Simulation summary

crystal  symmetry  functional  result
Ba3Y2WO9  P-3m1  r2SCAN  first-order pressure coefficient of the electronic gap -2.3 meV/GPa; calculated V(dE_g/dV) 0.30 eV; calculated volume deformation potential of the minimum direct band gap 0.42 eV; bulk modulus 132 GPa
La6Ag3N2  No. 139  r2SCAN  unscreened Drude plasma energy 2.63 eV; lowest unscreened intraband plasma energy over electric-field directions 0.98 eV; lowest bulk plasmon energy 10.53 eV; quasi-static Q_LSPR (−ε_1/ε_2) at 633 nm 0.48; total solar absorptance of an opaque surface 43 %; fraction of daylight transmitted by a 10-nm-thick film 51 %
La3Ir2Ge4  No. 12  r2SCAN  mean atoms-in-molecules (AIM) charge on La 1.46 e; mean atoms-in-molecules (AIM) charge on Ir -1.14 e; mean atoms-in-molecules (AIM) charge on Ge -0.52 e
K2Cu2MgSe4  No. 12  r2SCAN  real permittivity ε′ at 633 nm 2.9; imaginary permittivity ε″ at 633 nm 0.63